Computed values

formula  symmetry  functional  result
C2InSc4Si  P-6m2  r²SCAN  E_form -0.66 eV/atom
BrCl5CrCs2  Fmm2  r2SCAN+U+rVV10  Cr atomic magnetic moment μ(Cr) 2.44 μB; Br atomic magnetic moment μ(Br) -0.23 μB
vacancy-ordered double perovskite Br6Cs2Hf  -  r2SCAN+rVV10  NN Hf–Br separation 2.61 Å; NN Cs–Br separation 3.81 Å
CoCuHfS4  Imma  r²SCAN  zz component of the Cu electric-field-gradient tensor in its principal axis system 3.01 ×10²¹ V/m²; Cu-site field-gradient asymmetry parameter 0.97; Cu quadrupolar coupling magnitude 16.0 MHz; position of the highest-frequency peak in the copper NQR spectrum 9.16 MHz; zz component of the Co electric-field-gradient tensor in its principal axis system -1.13 ×10²¹ V/m²; Co-site field-gradient asymmetry parameter 0.03